Simulation summary

At the scalar-relativistic PBE0 level, a single gas-phase pair of neutral Ge and Os atoms (lowest state identified, atoms colliding head-on, vs. initial relative kinetic energy) (remark: not checked against measurements; lacks spin-orbit coupling, which matters here) shows a minimum approach distance at an energy of 1 eV of 1.758 Å, a minimum approach distance at an energy of 3 eV of 1.700 Å, a minimum approach distance at an energy of 10 eV of 1.569 Å, a minimum approach distance at an energy of 30 eV of 1.381 Å and a minimum approach distance at an energy of 100 eV of 1.127 Å. At the DFT (r2SCAN) level, tetragonal (P42/nmc) HfO$_2$ co-doped with La on 6.25% and Al on 6.25% of the cation sites, with compensating vacancies on 3.12% of the O sites (σ = 0, single SQS configuration, Hf$_{28}$La$_2$Al$_2$O$_{62}$) (remark: the same calculation in r2SCAN+rVV10 missed its lab check; the tetragonal cell is distorted, and is tetragonal only on average) shows a mean static k value at fixed strain of 26.4, a minimum principal static dielectric constant (clamped, constant strain) of 24.3, an intermediate principal component of the static permittivity tensor (clamped) of 26.7 and a largest principal static dielectric constant at fixed strain of 28.2. According to DFT (r2SCAN), a gallium atom occupying a hafnium lattice site adjacent to a silicon atom occupying a hafnium lattice site (Ga$_\text{Hf}$–Si$_\text{Hf}$) in ordered Hf$_{0.5}$Zr$_{0.5}$O$_2$ (Pc) (polar orthorhombic phase, Hf and Zr in alternate (001) planes, charge -1, atom: O with 1 Si at 1.66 Å, 1 Ga at 1.93 Å and 1 Zr at 2.23 Å, 1.7 Å from the defect) has a ground-state Bader charge of O of -1.48 e and a change in O Bader charge relative to the perfect crystal of -0.15 e. At the HSE06 (partly with r2SCAN force constants) + T-matrix and Boltzmann transport level, an iridium atom occupying an aluminum lattice site (Ir$_\text{Al}$) in alpha-Al$_2$O$_3$ (neutral, defect concentration 1 × 10²⁰ cm⁻³) (remark: the same calculation in r2SCAN missed its lab check) shows an average rate of phonon scattering by defects at 2 THz of 4.1 ns⁻¹, an average rate of phonon scattering by defects at 3 THz of 34 ns⁻¹, an average rate of phonon scattering by defects at 4 THz of 220 ns⁻¹, an average rate of phonon scattering by defects at 6 THz of 200 ns⁻¹, an average rate of phonon scattering by defects at 8 THz of 120 ns⁻¹ and an average rate of phonon scattering by defects at 12 THz of 110 ns⁻¹. According to rev-vdW-DF2, an antiparallel bilayer of ZrS2 on H-MoTe2 sliding from AbA BaC to AbA CbA stacking (registry given bottom first, anions in caps, strained to a shared lattice constant a) (remark: not checked against measurements; rough, as the gap is nearly or fully closed; sensitive to the choice of valence shells) has an interlayer binding energy (in AbA CbA stacking) of 22.84 meV/Å², a sliding barrier (out of AbA CbA stacking) of 29.65 meV per unit cell, a sliding barrier per area (out of AbA CbA stacking) of 2.663 meV/Å², a sliding energy barrier from AbA BaC stacking of 7.54 meV per unit cell and a peak interlayer shear stress (out of AbA CbA stacking) of 562 MPa. According to r2SCAN on r2SCAN+rVV10 geometries, a free-standing (001) slab of polar orthorhombic (Pca21) HfO$_2$ with 6 cation layers (c-axis polarization, 1×2 cell (52 Å²) containing 1 O vacancy and 2 Dy in place of Hf, the dopants in the outermost cation plane on the P− side, with 2 OH⁻ adsorbed on P+ and 2 H⁺ on P−) (remark: the same calculation in r2SCAN+rVV10 missed its lab check; the doped film is only metastable with the dopants in the middle) has a segregation energy from the film's middle (negative if favorable) of -0.311 eV per Dy. According to DFT (r2SCAN), a Ga atom (bonded to 5 O at 1.84 to 2.15 Å) in a-In–Ga–Zn–O with cation ratio In:Ga:Zn = 1:4:1 (melt-quench model no. 2, without defects) (remark: such values missed their lab check; a learned potential made the glass) has a nuclear quadrupole coupling constant C_Q of ⁷¹Ga of -19.9 MHz and a η (EFG) of 0.63. According to DFT (r2SCAN), an intact O$_2$ molecule in the interstitial space of amorphous In–Ga–Zn oxide (In/Ga/Zn = 2/3/1) (charge -1, as a superoxide ion, with O bonded to Zn at 2.08 Å, and O bonded to Zn at 2.19 Å, In at 2.27 Å) (remark: a learned potential made the glass) has a d(O–O) of 1.313 Å, a harmonic wavenumber of the highest localised defect vibration (host immobilised) of 1216 cm⁻¹ and a mean atoms-in-molecules (AIM) charge of that oxygen of -0.39 e. At the PBE0-D3(BJ)//ωB97X-D3(BJ) level, the gas-phase electron-impact dissociative ionization ZnClBr + e⁻ → Cl⁺ + ZnBr + 2e⁻ (remark: not checked against measurements) shows a thermodynamic threshold energy at 0 K of 17.26 eV. At the RPBE//rev-vdW-DF2 level, the reaction Ti(cyclo[CCHCHCHCH])(N(CH3)2)3* → Ti(N(CH3)2)3* + cyclo[CCHCHCHCH]* on Al-terminated Al3Ti(110) (remark: the barrier may be too low, as DFT didn't follow the whole path) shows an E$_a$ from the adsorbed reactant of 0.66 eV. According to hybrid DFT (HSE06), a vacancy of Ge next to interstitial F in diamond-cubic Ge (Fd-3m) (at the measured lattice, charge -2, spin 1/2, about C1 symmetry, nucleus: Ge with 4 Ge at 2.46 to 2.52 Å, 2.52 Å from the atom with the most spin) (remark: probably depends on the cell's size; sensitive to the k-mesh; rough, as it's sensitive to the k-mesh; the isotropic part lacks core polarization) has an isotropic ⁷³Ge hyperfine constant of -22.3 MHz and a ⁷³Ge axial hyperfine parameter b (defined by A∥ = a + 2b) of -2.75 MHz. According to r2SCAN with semicore states, an O atom (bonded to 1 In, 1 Ga and 2 Zn at 1.87 to 2.18 Å) in a-In–Ga–Zn–O with cation ratio In:Ga:Zn = 2:1:1 (melt-quench model no. 1, without defects) (remark: such values missed their lab check; a learned potential made the glass) has a ¹⁷O quadrupolar coupling constant C_Q of -1.89 MHz. According to r2SCAN+rVV10, the reaction RuCpEt(CO)2 → Ru(C5H5)Et(CO)* + CO* (RuCpEt(CO)2 = dicarbonyl(cyclopentadienyl)(ethyl)ruthenium) on bare Ru(0001) slab (supercell area of 1.01 nm²) has a Ru–C separation at the saddle point for the bond that breaks of 2.29 Å and a TS imaginary frequency (lower bound) of 35 cm⁻¹. At the PBEsol on HSE06 geometries level, interstitial Ga in InGaZnO4 (P2/m) (Ga and Zn ordered in rows, charge +2, spin 1/2, about Cs symmetry, nucleus: O with 2 Ga at 1.93 to 2.03 Å and 2 In at 2.27 Å, 3.07 Å from the atom with the most spin) (remark: this charge is never the stable one) shows an isotropic hyperfine parameter a for ¹⁷O of -66.7 MHz, an axial component of the ¹⁷O hyperfine tensor, (A∥ − A$_{iso}$)/2 of -7.24 MHz, a C$_Q$(¹⁷O) of -2.03 MHz and a spin density integrated over the atom's Voronoi cell of 0.056 electrons. According to HSE06 on r2SCAN geometries, the coherent twin boundary on (111) in InP (F-43m) (a rotation twin, under 2% compressive biaxial strain in the plane, repeated every 34 Å) (remark: not checked against measurements) has a calculated energy gap E$_g$ of the pristine crystal (no fault) of 1.414 eV. At the ωB97M-V without VV10//ωB97X-D3(BJ) level, gaseous FeS2 (name: iron disulfide) (remark: not checked against measurements; a ground state's spin is unsure; spin-contaminated) shows an average static electronic dipole polarizability of 11.1 Å^3. According to r2SCAN+rVV10, polar orthorhombic (Pca21) HfO2 with Ce on 3.12% of the cation sites (stress-free, one quasi-random Hf31CeO64 cell, single domain, axis 1 the long one and 3 along the polarization as counted from fluorite) (remark: not checked against measurements) has a stiffness coefficient C44 of 98 GPa, a stiffness coefficient C55 of 97 GPa and a stiffness coefficient C66 of 138 GPa. According to r2SCAN+rVV10, polar orthorhombic (Pca21) ZrO$_2$ with Yb on 12.5% of the cation sites and compensating vacancies on 3.12% of the O sites (σ = 0, single SQS configuration, Zr$_{28}$Yb$_4$O$_{62}$) has a volume per cation of 34.36 Å^3 and a mean polar shift of the anions from ideal fluorite positions of 0.222 Å. According to PBEsol on r2SCAN+rVV10 geometries, a perovskite SrTiO$_3$ supercell of 4 formula units with 2 Ti replaced by Er and 1 O removed (most stable of the arrangements considered, mechanically free, symmetry Pm, pseudocubic a, b, c from shortest to longest) (remark: not checked against measurements) has an average Born effective charge of Sr along the a axis of 2.29 e, an average Z*$_{bb}$(Sr) of 2.58 e, a mean cc component of the Born effective charge tensor of Sr of 2.58 e, an average Born effective charge of Ti along the a axis of 5.33 e, an average Z*$_{bb}$(Ti) of 5.36 e and a mean cc component of the Born effective charge tensor of Ti of 3.43 e. According to optB88-vdW//rev-vdW-DF2, an adlayer of CH3 on Rh(211) (1.07 nm² cell) (remark: at best metastable in rev-vdW-DF2) has a mean adsorption energy (per adsorbate, negative for favorable adsorption) at a surface density of 11.2 nm⁻² of -1.63 eV. According to ωB97X-D3(BJ), gaseous Hf(SH)⁺ (singlet, cation of: (sulfanyl)hafnium) has a Hf partial atomic charge (Hirshfeld) of 0.92 e and a sum of Hirshfeld atomic charges over the SH fragment of 0.08 e. According to transition-state theory on HSE06-D3(BJ)//r2SCAN+rVV10, the reaction O-SiMe2(NMe2)* + NH2 → O-SiMe(NMe2)(CH2)* + NH3 (hydrogen abstraction by a radical; following O-H* + SiMe2(NMe2)2 → O-SiMe2(NMe2)* + HNMe2; the grafted Si is bonded to one O of the surface) on α-cristobalite SiO$_2$(101) terminated by 4.9 non-geminal single silanol groups per nm² (surface supercell of 1.63 nm²) (remark: not checked against measurements; depends on whether the radical takes a hydrogen bond) has a log10(k/s⁻¹) from the adsorbed state at 300 °C of 9.0. According to HSE06 on r2SCAN geometries, an O atom (bonded to 4 In; to 3 In without the defect; 2.50 Å from the defect) at interstitial H (charge -1; as H on metal; nearest metals In at 1.8 Å, In at 2.0 Å, In at 2.8 Å, In at 3.2 Å and In at 3.3 Å) in a-In$_2$O$_3$ (remark: such values missed their lab check; a learned potential made the glass; usually not the lowest form at this charge) has a ¹⁷O quadrupolar coupling constant C_Q of 4.20 MHz. At the r2SCAN+rVV10 level, the reaction Si-C + HF → Si-F + H-C of one molecule with one Si-C bond in organosilicate glass (SiCOH) with CH2 as a quarter of its bridges (modelled as Si32C16O48H32) (at one 1.85 Å bond picked for a low transition state, with the attacked Si bonded to 2 O and 2 C, and the leaving C to 2 H and 2 Si at angles of 107°, 108° and 120° to the bond, at the transition state) (remark: the glass is a bond-switching model) shows an imaginary normal-mode frequency with the remainder of the glass matrix immobilized of 373 cm⁻¹, an interatomic distance from the attacked Si center to the leaving-group C of 2.06 Å, a Si(attacked)–F(molecule) distance of 2.04 Å, a distance d(F–H) between the molecule's F and the H being transferred of 1.31 Å and a r(leaving C···transferred H) of 1.23 Å.